Simulation summary

Task: estimate the hybrid DFT (HSE06) result for a film with its surfaces parallel to the (100) planes of Ag$_4$In$_5$ (about 10 Å thick, with Sn for the outermost In).
Answer: WF 4.11 eV

Q: What does DFT (LDA) give for Sn substituting for Si (Sn$_{Si}$) in Ti$_2$CSi MAX phase (1 in 8) (remark: doubtful: it includes the strain energy of another functional's geometry)?
A: The energy of substitution is 0.61 eV.

Q: What does r2SCAN+D3(BJ) give for monoclinic ScSbS$_3$ (P2$_1$/m, no. 11)?
A: The avg. distance from Sb to its 3 NNs is 2.539 angstrom.

Task: estimate the DFT (r2SCAN) result for Ge substituting for Bi in Ga2AsBi (I-42d) (6.25% Ge).
Answer: cell length a 5.986 angstrom, lattice parameter c 11.94 angstrom, mean distance between the dopant and its 4 nearest neighbours 2.468 angstrom and relative variation of the volume per atom -0.940 %

Task: estimate the DFT (r2SCAN) result for a nanosheet of In$_6$Ga$_2$TeSe$_7$ (remark: doubtful).
Answer: E$_{vac}$ − E$_{VBM}$ 6.02 eV

Q: What does DFT-PBEsol give for the (11-20) surface of AgCl (R3m) (8.4 Å film)?
A: The calculated direct gap E$_g$,dir is 1.786 eV.
As measured, bulk AgCl (Fm-3m) has a smallest direct gap of 5.15 eV.

Task: estimate the DFT (r2SCAN) result for a film with its surfaces parallel to the (010) planes of YPtAg (about 14 Å thick (on the ordered crystal's own axes), with Lu for the outermost Y).
Answer: density of electronic states g(E) within roughly 0.2 eV on either side of the Fermi level 0.391 states/eV per atom

Task: estimate the DFT-PBEsol result for the (100) facet of tetragonal ZrTi$_3$Ge$_2$ (I4mm, no. 107) (3.7 Å film).
Answer: WF 3.78 eV